DFT results

hydroxylated monoclinic HfO2(001) slab carrying 7.6 bridging OH groups per square nanometer, band of the O-H stretch of weakly hydrogen-bonded OH bonded to two Hf (one mode per cell) at the reacting site before the step O-H* + (O)2HfCl2* → (O)3HfCl* + HCl (earlier: HfCl4 binds at O-H and loses Cl as HCl, then the grafted group loses Cl as HCl to another O-H; one surface proton had also moved), 1.1 nm² cell by r2SCAN+rVV10 -> average interatomic distance in the bonds that stretch 0.962 Å, k∥ (Cartesian, interatomic, along the bond) 49.1 eV/Å², dHB(H···Cl) 2.51 Å
SiO2(101) (α-cristobalite, 4.9 single silanols/nm²), band of the twist of CH2 bonded to C and O (mixed with the rock of CH3 bonded to C; one mode per cell) at the reacting site after the step O-H* + SiMe3(OEt) → O-SiMe2(OEt)* + CH4, 1.6 nm² cell by DFT (PBEsol) (remark: such values missed their lab check in r2SCAN+rVV10; the product may have lower forms) -> ω_harm 1257 cm^-1
aqueous cleavage of the Ge-Ge bond of Ge(OGeH3)2(GeH3)-GeH3 (a cluster model of germanium under its native oxide) by water, 3 further explicit waters, in pure water, associative path by PBE0-D3(BJ)/SMD//B3LYP-D4 (remark: this method missed its lab check; ωB97M-V's barriers for Ge and SiGe are far above those from measured etch rates) -> maximum Gibbs energy rise from the reactants or any minimum to a later transition state at 25 °C 133.5 kJ/mol, base-10 logarithm of the per-bond Eyring rate (s⁻¹) in neat water at 25 °C -10.6
CNTi2 [I4_1/amd], manganese substitutional on nitrogen, an ordered alloy by DFT (r2SCAN) (remark: not checked against measurements) -> dissolution energy of Mn with bulk Mn and N2 as reference states 7.99 eV
rutile-type TiO2 with 1 Ga and 1 Sb substituted on the Ti sublattice per 16-formula-unit cell, lowest arrangement found, stress-free, space group Fmm2, the ideal rutile cell's axes a ≤ b, single domain at 0 K and fixed strain by DFT (PBEsol) (remark: the same calculation in r2SCAN+rVV10 missed its lab check; a very soft mode makes the permittivity uncertain along one axis; functionals disagree over twofold along one direction; the cell is polar, so this may be a frozen ferroelectric's response; its symmetry isn't settled; undoped rutile TiO2 comes out much too soft) -> mean zero-frequency dielectric permittivity ε(0) 1880, static k-value in the a direction 2000, total (electronic + ionic) dielectric constant along b 2000, static dielectric constant along c 1650
nickel disilicide (NiSi2) [Fm-3m], fluorite-type structure, in shear on (001) along [110], other stresses relaxed by DFT (r2SCAN) (remark: past the peak, where the crystal may have given way; past the first instability in r2SCAN) -> stored elastic energy under 40.2% shear deformation 397.6 meV per atom
Al(N(CH3)2)2(MeCp) adsorbed on Al-terminated D023-ZrAl3(110) by rev-vdW-DF2 -> intramolecular C–N bond length of the adsorbed species 1.48 Å
bare Ir(111) slab, C atom (in C3NiO3; bonded to O and Ni) of the adsorbed product of the step Ni(CO)4 → Ni(CO)3* + CO*, coverage 0.98 per nm² by PBEsol ΔSCF on r2SCAN+rVV10 geometries (remark: its lab check passed, but had no case like this; the product may have lower forms) -> C 1s core-level binding energy relative to EF (calibrated against one experimental peak) 285.86 eV